First-principles data

Crystal	Space group	Case	Method	Result
YO2	C2/m	-	r²SCAN	⟨d_NN⟩ (Y site, 7-fold coordination) 2.330 Å
Hf2CN	Pnnm	-	PBEsol	density of states within about 0.2 eV of the Fermi energy 0.325 states/eV per atom
Al4TiAg3	P4/mmm	-	LDA (VWN)	density of states within about 0.2 eV of the Fermi energy 0.445 states/eV per atom
ordered In0.75Ga0.25N	Pm	-	r²SCAN	theoretical density 6.749 g/cm³; average nearest-neighbor distance ⟨d_NN⟩ 2.052 Å; unit-cell edge length a 5.591 Å; b-axis lattice constant 3.447 Å; c 6.004 Å; β (conventional cell) 90.09 deg
ZrGeO4	Cmmm	+1.6% biaxial strain in the (010) plane	rSCAN	calculated lowest direct bandgap 1.736 eV
ZnHgCd2Se2S2	Pmm2	-	PBEsol+D3(BJ)	formation enthalpy -0.50 eV per atom
Al3InPAsSb2	Amm2	-	r²SCAN	lowest optical-branch frequency at the BZ center (negative for an imaginary mode) 55.79 cm^-1
AlRh2Mo	P4/mmm	-	SCAN+rVV10	average volume per atom 13.6 Å³ per atom
RbC2O2	C2/m	on the lattice of CsC2O2	HSE06+BSE	exciton binding energy (lowest direct state) 3.232 eV
PbHgCs2Cl6	Fm-3m	-	r²SCAN	average electron effective mass 0.29 mₑ
In2Sb2S3Se3	R3m	-1% biaxial strain in the (0001) plane	rVV10	lowest optical-branch frequency at the BZ center (negative for an imaginary mode) 20.01 cm^-1
CoZrGe	P4/nmm	-	MACE-MPA-0 (machine-learned potential)	formation enthalpy -0.70 eV per atom